Calculated properties

an O vacancy near the interface of SiO2 on 4H-SiC(1-100), 0.4 Å into the amorphous SiO2 from interface 1, at a site bonded to 2 Si
functional: hybrid DFT (HSE06)
remark: one site in one model; a metastable level; this method missed its lab check
+2/+1 trap level above the valence band edge of 4H-SiC: 0.64 eV
ε(+2/+1) relative to the conduction band minimum of 4H-SiC, measured downward: 2.49 eV
(+2/+1) charge transition level above the VBM of amorphous SiO2: 2.80 eV
depth of the (+2/+1) defect level below the conduction band edge of amorphous SiO2: 4.67 eV
+1/0 trap level above the valence band edge of 4H-SiC: 0.12 eV
ε(+1/0) relative to the conduction band minimum of 4H-SiC, measured downward: 3.02 eV